Simulation summary

At the RPBE level, Cu2 P2 Zr1(0001) surface (No. 164) (18.2 Å thick layer) shows an E_vac − EF of 4.38 eV.

According to DFT-r2SCAN, GdFeO3-type SrRuO3(001) surface (8.3 Å thick layer) has an E_vac − EF of 4.61 eV. Measurements on SrRuO3 (perovskite, Pnma) find a work function of 5.2 eV.

At the rSCAN level, a sheet of NbWS2Te2 (remark: doubtful) shows an E_vac − EF of 4.97 eV.

At the DFT-PBE level, Pb3 Si3 Sn2(11-20) surface (No. 156) (6.6 Å thick layer) shows an E_vac − EF of 4.20 eV.

At the SCAN level, a (100) film of TaTiSi2 (about 7 Å thick (on the ordered crystal's own axes), with Nb for the outermost Ti) shows an E_vac − EF of 4.15 eV.

At the SCAN level, a slab model of the (110) surface of Bi1 Na1 (slab thickness ca. 12 Å, Miller indices {100} in the underlying cubic lattice, Cd substitution at the outermost Na positions) shows an E_vac − EF of 4.52 eV.

At the r2SCAN+SOC level, a neutral Se vacancy (site 4 of 4) in a sheet of TaMo3Se8 (36-atom cell) (remark: doubtful) shows an E_vac − EF of 5.53 eV.

At the DFT-r2SCAN level, Ge4 Ni1 Ru1(11-20) surface (No. 166) (6.1 Å thick layer) shows an E_vac − EF of 4.60 eV.